| Compound | Case | Theory | E_kin,n of the outgoing fragment at 60.38 fs [eV] | E_kin,n of the outgoing fragment at 92.8 fs [eV] | E_kin,n of the outgoing fragment at 125.58 fs [eV] | E_kin,n of the outgoing fragment at 152.47 fs [eV] |
|---|---|---|---|---|---|---|
| α-quartz SiO2(10-10) with 7.6 vicinal silanols per nm² | recoil ejection of Si(OH) from the surface, kick along the outward normal to the group Si(OH) as a whole, which has 3 Si-O bonds to the surface and whose Si lies 1.35 Å below the highest atom, 1.31 nm² cell at 0 K, one trajectory after a recoil of 26.13 eV, the departing fragment being the kicked atoms with any ligands that hung on them, less any that have broken away | r2SCAN molecular dynamics | 0.78 | 0.34 | 0.63 | 0.38 |